Calculated properties

## NbGeP [P4/nmm, no. 129]
GGA-PBEsol results
min. optical phonon freq. at Γ (imag. as negative): 107.3 cm^-1

## FrNa2AsTe4 [I-42m]
r²SCAN results
density ρ: 4.353 g/cm^3
average nearest-neighbor distance: 2.887 Å
a: 8.200 Å
lattice constant c: 9.693 Å
mean first-shell distance at the Te site: 2.568 Å

## β-germanium(IV) nitride, under +2.4% shear between [1-100] and [11-20]
CAM-B3LYP results
calculated electronic band gap: 6.95 eV

## Zr2Nb2CN3 [Cmmm]
HSE results
remark: doubtful: it includes the strain energy of another functional's geometry
formation energy per atom: -1.30 eV per atom

## magnesium hafnium oxide Mg2HfO4 [C2/m, no. 12]
r²SCAN results
cell volume per atom: 12.6 Å³/atom

## GeSn4C [Cm, no. 8], at 4.5 gigapascals
LDA results
N(E) within ~0.2 eV of E_F: 0.131 states/eV per atom

## TlLi2SbO4 [I-42m, no. 121]
HSE results
remark: without LO-TO splitting
highest-frequency Γ mode without LO–TO splitting: 731 cm^-1

## Al4SeS5 [P1]
HSE results
highest Γ-point phonon frequency of the simulation cell: 509.0 cm^-1
excess enthalpy over a mechanical mixture of Cc Al2Se3 and Cc Al2S3: 1.189 meV/atom

## Sn3Se4Te2 [P-3m1, no. 164]
rev-vdW-DF2 results
cell volume per atom: 27.8 Å³/atom

## Hf3GeO8 [Pmmm, no. 47]
SevenNet-0 (machine-learned potential) results
cell volume per atom: 12.0 Å³/atom

## WRu3C4 [R3m]
optB88-vdW results
cell volume per atom: 11.9 Å³/atom

## Al2NP [P3m1], -0.8% biaxial strain in the (11-20) plane
GAM results
E_strained − E_unstrained: 1.560 meV/atom
mean in-plane stress σ_∥ (positive = tensile): -1.940 GPa